{"formula": "amorphous InGaZnO_x (In/Ga/Zn molar ratio 2/1/1)", "case": "O atom (neighbours In at 2.00 Å (which has 5 O), In at 2.05 Å (5 O), In at 2.11 Å (6 O)), defect-free, quenched sample 5, 1 eV broadening, energy scale calibrated to ZnO's measured peak", "xc": "r2SCAN with a full core hole", "remark": "not checked against measurements; a learned potential made the glass", "σ_peak (O K-edge absorption, 1st of 2 peaks) [Mb]": 0.92, "O K-edge absorption cross section at the 2nd of 2 peaks [Mb]": 0.86}
{"formula": "La/Ta co-substituted Pca2₁ HfO2 (La on 6.25% of cation sites, Ta on 6.25% of cation sites)", "case": "(001) film at 0% biaxial strain, one quasi-random Hf28La2Ta2O64 cell, uniform polarization reversal with the polar and spacer layers swapping roles", "xc": "r2SCAN+rVV10", "remark": "this method missed its lab check; real films switch at far lower fields", "intrinsic coercive field from the maximum slope of the switching path, forward [MV/cm]": 13.1, "Ec,int from the path's maximum slope, backward direction [MV/cm]": 12.7}
{"formula": "bare m-HfO2(-111) surface", "case": "ligand transfer O* + Hacnac → O-H* + acnac* (acnac = 4-iminopent-2-en-2-olate), which hands acnac to a top Hf atom (originally bonded to 6 O), 1.31 nm² cell", "xc": "RPBE//r2SCAN+rVV10", "remark": "not checked against measurements", "ΔE_ads before reaction (negative if bound) [eV]": -0.37, "reaction energy from the separated reactants to the product [eV]": -0.17, "reaction energy from the separated reactants to the product, in the surface's lowest form found [eV]": -0.53}
{"formula": "MnP-type NiSi (101) twin boundary with Co in place of Si", "case": "1.98 solute atoms per nm²", "xc": "PBEsol + Landauer transport", "remark": "the same calculation in r2SCAN missed its lab check on pure metals' clean boundaries; a lower structure may exist; what a magnetic solute adds depends strongly on the functional; may not be converged", "ΔRA relative to the clean boundary [fΩ m²]": 1.26, "specific resistance (resistance × area) [fΩ m²]": 2.87, "average reflection probability R [%]": 64.5, "conductance per area from the Landauer formula [×10¹⁵ S/m²]": 0.2246}
{"formula": "clean Cu(111) surface", "case": "one impact of a neutral 25 eV Xe atom, incident along the normal, aimed at a point 0.1 Å from the highest Cu atom, on a line that passes 0.10 Å from Cu at the top and 1.36 Å from Cu 2.1 Å below the top, slab at 0 K, depths below the host's highest atom, negative above it", "xc": "r2SCAN molecular dynamics", "remark": "one trajectory, not a mean", "instantaneous penetration depth of the projectile at 64.8 fs [angstrom]": -1.16, "instantaneous penetration depth of the projectile at 105 fs [angstrom]": -0.75, "instantaneous penetration depth of the projectile at 236.6 fs [angstrom]": -1.21, "instantaneous penetration depth of the projectile at 356.1 fs [angstrom]": -3.07, "instantaneous penetration depth of the projectile at 430.3 fs [angstrom]": -4.37, "instantaneous penetration depth of the projectile at 538 fs [angstrom]": -6.21}
{"formula": "a-In-Ga-O (cation ratio In:Ga = 2:1)", "case": "O atom (of a hydroxyl; neighbours In at 2.13 Å (which has 6 O), In at 2.29 Å (6 O), In at 2.31 Å (5 O); H at 0.989 Å; 0.99 Å from the defect) at interstitial H (charge +1; as a hydroxyl; nearest metals In at 2.3 Å, In at 2.6 Å, In at 2.7 Å, In at 2.7 Å and Ga at 3.0 Å), 1 eV broadening, energy scale calibrated to ZnO's measured peak", "xc": "r2SCAN with a full core hole", "remark": "such values missed their lab check; a learned potential made the glass", "X-ray absorption onset E_onset at the O K edge (0.25 Mb criterion) [eV]": 533.26, "O K-edge XAS centroid (528–548 eV) [eV]": 539.66, "O K-edge NEXAFS peak position (1st of 3) [eV]": 536.7, "O K-edge absorption peak energy (2nd of 3 peaks) [eV]": 539.7, "O K-edge XAS peak energy E_peak (3rd of 3) [eV]": 546.1}
{"formula": "InP (F-43m) at a substitutional Zr doping level of 6.1×10²⁰ cm⁻³ (In-site dopant fraction x = 3.12%)", "case": "periodic array of neutral dopants, at the undoped r2SCAN+rVV10 lattice, site symmetry -42m, no spin-orbit coupling", "xc": "r²SCAN", "remark": "not checked against measurements; another form is close in energy, and other methods may prefer it; the band is ill-defined at some k-points; dopant states pin the Fermi level, so the carrier count is an estimate", "zone-folding-corrected conduction-band group velocity relative to the undoped band's, at the Fermi level that one electron per dopant would give": 0.79}
{"formula": "short-circuited Al/BaTiO3/Al heterostructure (tetragonal P4mm film, all layers (001)-oriented)", "case": "16 cation planes thick, ending in TiO2 below and BaO above, fcc Al strained to fit the film, started as one domain, polarized away from the top interface, at the interface that the polarization points toward", "xc": "r2SCAN+rVV10", "remark": "not checked against measurements; an electrode reconstructed", "area-normalised count of contacts from film oxygen to electrode aluminum [per nm²]": 12.7, "smallest interatomic separation between film-side O and electrode-side Al [angstrom]": 1.89, "average O(film)–Al(electrode) contact distance [angstrom]": 1.89, "area-normalised count of contacts from film titanium to electrode aluminum [per nm²]": 25.4, "smallest interatomic separation between film-side Ti and electrode-side Al [angstrom]": 2.83, "average Ti(film)–Al(electrode) contact distance [angstrom]": 2.84}